one N2 molecule on free-standing graphene with a divacancy / rev-vdW-DF2 on r²SCAN+rVV10 geometries (remark: r2SCAN+rVV10 missed its lab check on the few such cases measured; bonds of the sheet break open; one such state, which may not be the lowest) / energy relative to the free gas when chemisorbed -4.75 eV
one CO molecule on a free-standing h-BN monolayer with a pore of four hexagons fused like pyrene (16 atoms removed), each of the 10 pore-edge atoms saturated by one H, relaxed defect has inequivalent sides, one taken as the top / HSE06-D3(BJ) on r²SCAN+rVV10 geometries (remark: r2SCAN+rVV10 missed its lab check on the few such cases measured; partly strain, at r2SCAN+rVV10's lattice constant; only a gas that has settled in a well meets a barrier) / permeation TS energy (gas-phase reference) -0.082 eV